compound & space group & system & method & E − E(R3m order, 29% unlike pairs) [meV per atom] \\
\hline
CdPb$_3$SnTe$_5$ & R3m & R3m site ordering, fraction of unlike pairs = 21% & PET-MAD-S 1.6 (machine-learned potential) & 0.948 \\
Ge$_7$Si$_4$Sn$_3$ & R3m & R3m site ordering, fraction of unlike pairs = 43% & GFN1-xTB (tight binding) & -11.29 \\